Simulation summary

Q: What does DFT-PBEsol give for Lu2CoRu5B4 (Cmmm)?
A: The longest distance from Co to its first shell of neighbours is 2.099 Å.

Task: estimate the DFT-PBE result for Ti6Co3Al7 (Pmm2).
Answer: longest distance from Co to its first shell of neighbours 2.806 Å

Q: What does DFT-PBEsol give for RuCo$_5$ (Amm2)?
A: The longest distance from Co to its first shell of neighbours is 2.569 Å.

Q: What does DFT-PBEsol give for TaMoIr3Co3 (Amm2)?
A: The longest distance from Co to its first shell of neighbours is 2.863 Å.

Q: What does DFT-r2SCAN give for PtCo$_3$Ge$_2$Si$_2$ (Pm) (under uniaxial strain of -1% in the [001] direction)?
A: The longest distance from Co to its first shell of neighbours is 2.898 Å and the mean transverse strain is 0.336 %.

Task: estimate the DFT-PBE result for Ir2CoNi5Si8 (Pm) (-2% uniaxial strain along [010]).
Answer: longest distance from Co to its first shell of neighbours 2.855 Å and mean transverse strain 0.824 %

Q: What does DFT-PBEsol give for CoMoGe$_2$ (P2$_1$) (under uniaxial strain of +1% in the [010] direction)?
A: The longest distance from Co to its first shell of neighbours is 3.035 Å and the mean transverse strain is -0.322 %.

Q: What does DFT-PBE give for Na$_2$CoRuO$_4$ (C2/m) (biaxially strained by +1.6% in the (100) plane)?
A: The longest distance from Co to its first shell of neighbours is 2.168 Å and the strain normal to the (100) plane is -1.167 %.